formula  space group  case  functional  remark  isotropic component of the ⁹¹Zr hyperfine tensor [MHz]
monoclinic zirconia  -  substitutional Pd on the Zr site, charge +1, spin 1/2, about C1 symmetry, nucleus: Zr with 7 O at 2.03 to 2.39 Å, 2.39 Å from the atom with the most spin  r2SCAN on HSE06 geometries  hardly checked against measurements for such a metal; a lower, rearranged state exists; the isotropic part is numerically unsure by about 3 MHz; the isotropic part lacks core polarization; in a test radical the isotropic part was over 25% off the all-electron value  6.85
ordered Hf₀.₅Zr₀.₅O₂  Pc  substitutional Ga on the Hf site neighboring substitutional N on the O site, polar orthorhombic phase, Hf and Zr in alternate (001) planes, charge -1, spin 1/2, on the O site with 2 Hf and 1 Zr at a mean 2.11 Å, about C1 symmetry, nucleus: Zr with 6 O at 2.02 to 2.31 Å and 1 N at 2.25 Å, 2.25 Å from the atom with the most spin  r2SCAN on HSE06 geometries  this charge is never the stable one; the isotropic part is numerically unsure by about 3 MHz; the isotropic part lacks core polarization; in a test radical the isotropic part was over 25% off the all-electron value  10.7